Computed values

| crystal | space group | system | method | result | expt. |
|---|---|---|---|---|---|
| orthorhombic zinc germanium nitride | - | - | a fit to the RPA's screening (on r2SCAN's bands) | inverse screening length μ 1.42 Å⁻¹ | - |
| LaY3NiTe4 | R3m, rhombohedral | - | r2SCAN meta-GGA | a* − b* -4.0 | - |
| SrCaO2 | P4/mmm, tetragonal | - | HSE06 hybrid DFT | theoretical Eg (direct) 4.94 eV; theoretical fundamental gap including spin–orbit effects 4.90 eV | - |
| half-Heusler MgPtSb | - | - | r2SCAN meta-GGA | V/N 20.7 Å^3/atom | - |
| orthorhombic palladium disulfide | - | - | rev-vdW-DF2 | mass density 4.93 g/cm^3; energy above the lowest-energy combination of other phases -27 meV per atom | density = 4.71 g/cm³ (orthorhombic) |
| TlPbZrTaO6 | R3m, rhombohedral | - | r2SCAN meta-GGA | shear modulus 61 GPa; tensile modulus 161 GPa | - |
| chalcopyrite BeSiAs2 | - | temperature: 300 | HSE06 hybrid DFT | BTE-calculated κ_latt in the direction of easiest heat flow at 300 K (DFT-HSE06) 140.19 W/mK; average isotopically pure lattice thermal conductivity at 300 K (BTE, HSE06) 139.61 W/mK; four-phonon scattering fraction for heat-carrying phonons at 300 K (BTE, HSE06) 14.6 %; phonon mean-free-path at a normalised accumulated thermal conductivity of 0.5 at 300 K (Peierls–Boltzmann equation, HSE06) 439.3 nm; a-axis lattice thermal conductivity at 300 K (BTE, HSE06) 137.21 W/mK; κph,b (300 K, HSE06 BTE) 137.21 W/mK | - |
| LiNi12O13 | C2/m, monoclinic | - | r2SCAN+DMFT at 600 K with no U on the anions | ∫σ_DMFT(ω)dω/∫σ_band(ω)dω for ħω below 0.5 eV 7 %; T_vis of a 10 nm metal film from DMFT 88 %; flat-surface solar absorptivity calculated by DMFT 86 %; absorption coefficient at a wavelength of 5000 nm from dynamical mean-field theory 12.8 per μm; reflectance at a wavelength of 5000 nm from dynamical mean-field theory 72 %; band gap in the paramagnetic state (DMFT optics) 0.0 eV | - |
| alumina | Pnnm, orthorhombic | - | r2SCAN meta-GGA | K0 198 GPa | Al2O3 (phase not stated): bulk modulus = 257 GPa (ceramic) |
| (10-11)-oriented SrAs surface | P-62m, hexagonal | - | r2SCAN+rVV10 | surface energy per unit area 0.87 J/m² | - |
| InSbS3 | R3m, rhombohedral | - | r2SCAN+rVV10 | magnetization M 0.00 μB/atom | - |
| Hg2GeSe4 | I-42m | - | an optimally tuned hybrid (PBE-based) | tuned short-range Hartree–Fock exchange fraction 26.6 %; quadratic spread of the Wannier function used to tune the functional 2.71 Å² | - |